compound	symmetry	functional	remark	energy gain of the FM state over the most stable alternative spin configuration [meV per magnetic atom]
Ag2BiO4	I41/a	r2SCAN	the magnetic order is undecided	1
CdNi2O4	I41/amd	HSE06	the magnetic order is undecided	-1